DFT results

Ni3 Si1 [Pm-3m], O at an interstitial site (O_i), 1 bar O2 atmosphere, in the absence of compound formation by PBEsol on rescaled r2SCAN geometries (remark: not checked against measurements) => log10 of the solubility in O atoms per host atom (100 °C) -19.7, log10 of the solubility in O atoms per host atom (400 °C) -13.0, log10 of the solubility in O atoms per host atom (800 °C) -9.9
solid molybdenum formation via MoBr4(g) + 4/3 NH3(g) → Mo(s) + 2/3 N2(g) + 4 HBr(g) by r2SCAN+rVV10//rev-vdW-DF2 (remark: this method missed its lab check, putting depositions too far uphill) => electronic reaction energy 2.55 eV, reaction free energy with each gas at 1 bar (200 °C) 0.77 eV, reaction free energy with each gas at 1 bar (300 °C) 0.49 eV, reaction free energy with each gas at 1 bar (400 °C) 0.21 eV
OH-terminated α-cristobalite SiO2(101), 4.9 single SiOH/nm², reaction O-SiH3* + N2H4 → O-SiH2(NHNH2)* + H2 (co-reactant's ligand exchange; following O-H* + SiH3(NiPr2) → O-SiH3* + HNiPr2; the grafted Si is bonded to one O of the surface), 1.63 nm² supercell by transition-state theory on rev-vdW-DF2//r2SCAN+rVV10 (remark: r2SCAN+rVV10 missed its lab check on barriers; a higher saddle may lie on the way) => log10 of the rate of crossing the barrier in s⁻¹ (from the gas at 1 Torr, per free site, 100 °C) -5.6, log10 of the rate of crossing the barrier in s⁻¹ (from the gas at 1 Torr, per free site, 200 °C) -4.4, log10 of the rate of crossing the barrier in s⁻¹ (from the gas at 1 Torr, per free site, 300 °C) -3.6, log10 of the rate of crossing the barrier in s⁻¹ (from the gas at 1 Torr, per free site, 400 °C) -3.0, log10 of the rate constant of crossing the barrier in s⁻¹ (from the adsorbed state, 100 °C) -5.1, log10 of the rate constant of crossing the barrier in s⁻¹ (from the adsorbed state, 200 °C) -1.6
CH3NCH2CHN(CH2)CH3* dissociation into CH3NCH2CH* and CH3NCH2* on the Ni/Si-terminated NiSi(111) surface by harmonic transition-state theory on r2SCAN+rVV10//rev-vdW-DF2 (remark: the same calculation in rev-vdW-DF2 missed its lab check on barriers) => log10 of the forward rate constant in s⁻¹ (200 °C) 3.4, log10 of the forward rate constant in s⁻¹ (300 °C) 5.3, log10 of the forward rate constant in s⁻¹ (400 °C) 6.6, log10 of the backward rate constant in s⁻¹ (300 °C, per site at unit coverages) -9.6
hydroxylated (-111) surface of monoclinic HfO2 with 2.3 terminal and 2.3 bridging OH groups per nm², surface O atom (bonded to H and 2 Hf; 0.3 Å below the adsorbate-free surface's top heavy atom) beside intact adsorbed O3, adsorption density 0.76 nm⁻² by r2SCAN+rVV10 => bond length O-H 0.96 Å, shortest bond length O-Hf 2.19 Å, longest bond length O-Hf 2.29 Å
excess hydrogen atom in a-WSi2, averaged over cells, tunneling neglected by PBEsol + harmonic transition-state theory on rescaled r2SCAN geometries and vibrations (remark: not checked against measurements; a cell of the glass isn't fully settled; the chain of hops may not join up in DFT; for H in metallic glasses such barriers are mostly above the measured ones; a learned potential made the glass; may be off by several orders of magnitude) => log10 of the diffusivity in m²/s (25 °C) -23.0, log10 of the diffusivity in m²/s (100 °C) -19.7, log10 of the diffusivity in m²/s (400 °C) -13.8
free pair of neutral palladium and gold atoms, lowest-energy electronic solution found, classical scattering integral over the repulsive part of the pair potential, energy as ECM by scalar-relativistic ωB97M-V (remark: not checked against measurements) => momentum-transfer cross section (at 100 eV) 5.48 Å², momentum-transfer cross section (at 300 eV) 3.57 Å², momentum-transfer cross section (at 1000 eV) 2.08 Å², momentum-transfer cross section (at 3000 eV) 1.18 Å²
bare (111) face of platinum, tetrakis(dimethylamido)hafnium adsorbed on a full inhibitor layer of butanethiol (bound by BuSH → C4H9S* + ½ H2; 5.4 per nm²), surface cell area 1.67 nm² by optB88-vdW//r2SCAN+rVV10 (remark: not checked against measurements) => molecular adsorption energy (negative if bound) -0.82 eV
polar orthorhombic (Pca21) HfO2 with Mg on 3.12% of the cation sites and compensating vacancies on 1.56% of the O sites, (111) film at -2% biaxial strain, one quasi-random Hf31MgO63 cell, uniform polarization reversal through the tetragonal structure by HSE06 on r2SCAN+rVV10 geometries (remark: not checked against measurements) => switching barrier 48.4 meV per formula unit
Si-I, complex of a substitutional Bi impurity and a lattice vacancy (BiSi–VSi), spin state with total moment 2 μB for defect charge +1 and 1 μB for defect charge 0 by HISS (remark: the spin is unsure; may be a broken-symmetry spin state; such values missed their lab check) => emission width at 0 K (electron capture at charge +1) 0.11 eV, emission width at 0 K (hole capture at charge 0) 0.10 eV
single Rh adatom at an A-type step on Rh(111) with Cu in every other edge site by r2SCAN+rVV10 (remark: this method missed its lab check on barriers; the slab's magnetism may be an artefact; the added element's arrangement is assumed) => hopping barrier on the upper terrace 0.227 eV, hopping barrier along the step's foot 0.784 eV, Ehrlich-Schwoebel barrier by a hop (descent saddle less terrace saddle) 0.773 eV, Ehrlich-Schwoebel barrier by exchange (descent saddle less terrace saddle) 0.206 eV
cyclo[C(CH)CCCHCH] adsorbed on Si-terminated IrSi(011) (axes b < a < c) by rev-vdW-DF2 => net Bader charge on the adsorbate -1.54 e, work function change on adsorption (one adsorbate per 1.57 nm²) -0.22 eV, highest harmonic wavenumber of the adsorbate 3123 cm-1
the reaction Ru(PhEt)(chd)(g) + 11 O2(g) → Ru(s) + C6H6(g) + 8 CO2(g) + 6 H2O(g), PhEt: ethylbenzene, chd: 1,3-cyclohexadiene by rev-vdW-DF2 (remark: this method missed its lab check, putting depositions too far uphill) => electronic reaction energy -45.98 eV, reaction free energy with each gas at 1 bar (200 °C) -47.70 eV, reaction free energy with each gas at 1 bar (300 °C) -48.10 eV, reaction free energy with each gas at 1 bar (400 °C) -48.51 eV
aqueous equilibrium [Sr(H2O)9]²⁺ + C2H4O7P2⁴⁻ ⇌ [Sr(C2H4O7P2)(H2O)5]²⁻ + 4 H2O, ligand, in any protonation state: 1-hydroxyethane-1,1-diphosphonate by PBE0-D3(BJ)/SMD//B3LYP-D4 with 12 explicit outer waters (remark: the same calculation in ωB97M-V/SMD missed its lab check; the method's mean absolute error on like measurements is 2.2 log units) => log10 of the binding constant at 25 °C 12.5
amorphous SiOCN (hydrogen content 11 at.%, cell composition Si40O40N18C10H14), one Xe atom, at the transition state in one cell's bottleneck window, ringed by 7 silicon, 2 nitrogen and 5 oxygen atoms, centered 1.79 Å from the nearest atom of the unperturbed matrix, closest approach 2.66 Å between xenon and oxygen by r2SCAN+rVV10 (remark: the glass is a bond-switching model) => Bader charge of Xe 0.08 e, largest displacement of an atom of the glass 1.56 Å, strain energy of the glass 2.59 eV
Σ3 (110)/(114)[1-10] asymmetric tilt grain boundary in L12 Al3Sc by RPBE (remark: not checked against measurements; a lower structure may exist) => grain boundary energy 0.553 J/m²
aqueous-phase scission of the silicon–oxygen bond in SiF3-OSiH3 (a molecular model for SiO2) by H3PO4, 3 additional explicit water molecules, 1 M etchant, associative mechanism by ωB97M-V/C-PCM//B3LYP-D4 (remark: this method missed its lab check) => Gibbs energy of the product complex relative to the separated reactants (25 °C) 38.4 kJ/mol
O-site N dopant in amorphous InGaZnO (In/Ga/Zn = 1/4/1), site-averaged, EF at the CBM, relative to ½N2 and ½O2 by HISS (remark: a learned potential made the glass; not checked against measurements, and a related check on crystals missed; a single hole may be bound too weakly) => formation energy (charge 0) 4.73 eV
CrB-type YSi [Cmcm], (001) top surface, current in that plane and perpendicular to [100], single crystal with fully diffuse surfaces by r2SCAN + a Boltzmann size-effect model (remark: not checked against measurements; its bulk resistivity comes from a calculation that missed its lab check) => thin-film resistivity at 295 K (5 nm thick) 99.2 μΩ cm, thin-film resistivity at 295 K (10 nm thick) 68.2 μΩ cm, thin-film resistivity at 295 K (20 nm thick) 51.9 μΩ cm
(010)-cut slab of θ-Al2O3 (C2/m) with 10 cationic layers and vacuum on both sides, orientation given in the axes of a 11.8 × 2.9 × 5.6 Å cell, both faces clean by one-shot HSE06 on r2SCAN+rVV10 orbitals and geometries (remark: this method missed its lab check; the k-mesh can miss a band edge) => ionisation energy (from the bulk band edge, mean of both faces) 8.40 eV
InGaZnO4 in a low-density amorphous state at 5.53 g/cm³, Zn atom (bonded to 5 O; to 4 O without the defect; 3.52 Å from the defect) at interstitial H (charge +1; as a hydroxyl; nearest metals Zn at 2.5 Å, Ga at 2.5 Å, Zn at 2.5 Å, Ga at 2.7 Å and Zn at 3.0 Å) by HSE06 on r2SCAN geometries (remark: such values missed their lab check; a learned potential made the glass) => quadrupole coupling C_Q of ⁶⁷Zn -14.9 MHz
vitreous Si3N4, reaction Si-N + NH3 → Si-NH2 + H-N of one molecule with one Si-N bond, in the transition state of attack at Si bonded to 4 N, leaving N bonded to 3 Si at 114° and 115° to the reacting bond, a single 1.8 Å bond selected for low TS energy by r2SCAN+rVV10 (remark: a learned potential made the glass; other bonds change too; the attacked bond doesn't fully break) => imaginary wavenumber with the rest of the glass held still 252 cm-1, distance from the attacked Si to the leaving N 1.95 Å, distance from the attacked Si to the molecule's N 2.66 Å, distance from the molecule's N to the transferred H 1.54 Å, distance from the leaving N to the transferred H 1.15 Å
gaseous Fe(CO)4(CNMe), name: tetracarbonyl(methyl isocyanide)iron by binary-encounter-Bethe (BEB) theory on Hartree-Fock orbitals with an ωB97M-V threshold (remark: not checked against measurements; its ionization threshold is unsure; Hartree-Fock's electronic state may differ from DFT's) => total electron-impact ionization cross section at 8 eV 0.133 Å², total electron-impact ionization cross section at 10 eV 0.584 Å², total electron-impact ionization cross section at 12 eV 0.997 Å², total electron-impact ionization cross section at 15 eV 1.73 Å², total electron-impact ionization cross section at 20 eV 4.26 Å², total electron-impact ionization cross section at 30 eV 10.2 Å²
gas-phase reaction MoOCl4 + Si(OOH)(OSiH3)3 → Mo(OOSi(OSiH3)3)(OH)Cl4, second reactant: a molecular model of a hydroperoxide; surface modeled: silica by transition-state theory with Eckart tunneling on PW6B95-D3(BJ)//ωB97X-D3(BJ) (remark: not checked against measurements; another of the model's groups binds in the highest saddle, which may lie too low) => log10 of the rate constant in cm³ molecule⁻¹ s⁻¹ (100 °C, high-pressure limit) -29.6, log10 of the rate constant in cm³ molecule⁻¹ s⁻¹ (200 °C, high-pressure limit) -27.2, log10 of the rate constant in cm³ molecule⁻¹ s⁻¹ (300 °C, high-pressure limit) -25.5, log10 of the rate constant in cm³ molecule⁻¹ s⁻¹ (400 °C, high-pressure limit) -24.3
gaseous AuCl(NH3), name: amminechlorogold by binary-encounter-Bethe (BEB) theory on Hartree-Fock orbitals with an ωB97M-V threshold (remark: not checked against measurements; Hartree-Fock's electronic state may differ from DFT's) => electron-impact ionization rate coefficient (Maxwellian electrons, kT = 2 eV) 6.4e-16 m³/s, electron-impact ionization rate coefficient (Maxwellian electrons, kT = 3 eV) 4.3e-15 m³/s, electron-impact ionization rate coefficient (Maxwellian electrons, kT = 5 eV) 2.3e-14 m³/s, electron-impact ionization rate coefficient (Maxwellian electrons, kT = 10 eV) 1e-13 m³/s
gaseous Si(NMe2)(OMe)2, name: (dimethylamido)dimethoxosilicon by CCSD(T)//ωB97X-D3(BJ) (remark: not checked against measurements) => vertical ionization energy 7.06 eV, adiabatic ionization energy 5.58 eV, vertical electron affinity 0.42 eV, adiabatic electron affinity 1.29 eV, anion vertical detachment energy 2.14 eV
CH3N(CH3)CH2C(CH3)O adsorbed at the Ni-terminated (100) face of δ-Ni2Si, with axes b < a < c by detailed balance with unit sticking on optB88-vdW//rev-vdW-DF2 (remark: the same calculation in rev-vdW-DF2 missed its lab check on binding energies) => log10 of the desorption rate constant in s⁻¹ (200 °C) -1.1, log10 of the desorption rate constant in s⁻¹ (300 °C) 2.5, log10 of the desorption rate constant in s⁻¹ (400 °C) 5.0
substitutional F on the Ti site 1.0 Å below the Si-terminated C49-TiSi2(021) surface, axes a < c < b, F relaxes off the site by rev-vdW-DF2 (remark: the real surface would probably be partly covered by its own adatoms; metastable, as the impurity lies over 1 eV lower away from the site) => height of F above the clean surface's top atoms -0.32 Å, displacement of F from the lattice site 1.46 Å, distance from F to the nearest Si 1.73 Å, Bader charge of F -0.90 e, largest displacement of a host atom 1.05 Å
an isolated pair of neutral Ar and Ru atoms, lowest electronic state found, head-on collision, by centre-of-mass energy by scalar-relativistic PBE0 (remark: not checked against measurements) => distance of closest approach (at 1000 eV) 0.563 Å, distance of closest approach (at 3000 eV) 0.3852 Å
surface reaction AlH2Cl_ads → AlH2_ads + Cl_ads on single-crystal Ir(111) by optB88-vdW//rev-vdW-DF2 (remark: the same calculation in rev-vdW-DF2 missed its lab check; a bond is so stretched that an adsorbate may be little more than its pieces; the barrier may be far too high, as the path may not begin at the reactant's lowest pose) => activation barrier from the adsorbed reactant 1.29 eV
a Ga dangling bond (backed by three N) with added Cl near the interface of SiO2 on the polar faces of GaN, 0.7 Å into the GaN from interface 1, the Ga face, (0001), of GaN against SiO2 by HISS (remark: one site in one model; shallow levels aren't counted; a lower structure may be missing; the passivant also bonds to other atoms; the passivant doesn't stay bonded at the defect; the defect moves or rebonds away from this site) => stable charge with the Fermi level at the VBM of GaN 2 e, stable charge with the Fermi level at the CBM of GaN 0.00 e
Mg1 O1 [Fm-3m], substitutional Co on the Mg site (CoMg), global-minimum configuration found for each charge state by r2SCAN meta-GGA (remark: the supercell may bias an open shell's anisotropy; a doubtful electronic state; not checked against measurements) => slope of the formation energy with tensile biaxial strain in the (001) plane (charge 0) -7 meV/%, slope of the formation energy with tensile strain under uniaxial stress along [110] (charge 0) -3 meV/%